Computed values

| Formula | Case | Functional | Remark | Result |
|---|---|---|---|---|
| α-cristobalite SiO2(101) slab with 4.9 single Si–OH groups per square nanometer of surface | reaction O-SiH3* + HCOOH → O-SiH2(O2CH)* + H2 (co-reactant's ligand exchange; following O-H* + SiH3(NiPr2) → O-SiH3* + HNiPr2; the grafted Si is bonded to one O of the surface), 1.63 nm² cell | r2SCAN+rVV10 | charges from the smooth valence density | Bader charge of the reacting Si atom at the transition state 2.89 e |
| 4H-SiC(0001) with a single hydrogen atom chemisorbed on each first-layer Si atom | etch step (*C)3Si• + HCl(g) → (*C)3SiCl + H(g) (the dangling bond taking Cl from HCl), 0.98 nm² cell | r2SCAN+rVV10 | on the hexagonally stacked one of this polytype's two terraces; charges from the smooth valence density | Bader charge of the reacting Si atom at the transition state 2.43 e; Bader charge of the reacting Cl atom at the transition state -0.50 e; Bader charge of the reacting H atom at the transition state 0.11 e |